crystal, space group, case, method, theoretical band gap [eV]
Tl2HSeBr, P2_1/m, "(001) biaxial strain, ε∥ = +2.4%, ε⊥ = 0", PBEsol, 1.4
AsSeBr, P3m1, at the lattice parameters of AsSeCl, r2SCAN0, 2.0
Ag3TaSSe3, R3m, (0001)-plane biaxial strain: -2.25%, HSE06, 2.4
ordered Sn0.6Ge0.2Si0.2, R3m, -, r2SCAN, 0.0
CrMo2Co6Zn3, Cmmm, on the lattice of CrMo2Ir6Zn3, HSE06, 0.0
CuO, P4_2/mmc, at the lattice parameters of AgO, vdW-DF, 0.0
GaBiTe2, C2/m, -, evGW@r2SCAN, 0.3
RuPb2, I4/mcm, P = 6 GPa, r2SCAN+SOC, 0.0
HAlO2, R3m, -, HSE06, 7.8
KBrCl2, P63/mmc, on the lattice of RbBrCl2, HISS, 4.4
CsSnFBr2, P2_1/m, -, r2SCAN, 3.2
InGa7Se6S2, P3m1, +2% uniaxial strain along [11-20], HSEsol+SOC, 1.5